Calculated properties

Q: What does hybrid DFT (HSE06) give for the W_In–Li_Zn center in InGaZnO4 (space group P2/m, monoclinic) (Ga and Zn ordered in rows, charge +1, spin 1/2, on the In site with 6 O at a mean 2.19 Å, about C1 symmetry, nucleus: Li with 5 O at 1.93 to 2.23 Å, part of the defect, 3.62 Å from the atom with the most spin) (remark: sensitive to the k-mesh)?
A: The isotropic ⁷Li hyperfine coupling a is -0.03 MHz, the axial ⁷Li hyperfine coupling b (A∥ = a + 2b) is 0.55 MHz, the quadrupole coupling eQVzz/h of ⁷Li is -0.13 MHz and the net spin on the atom (in its Voronoi cell) is 0.000 electrons.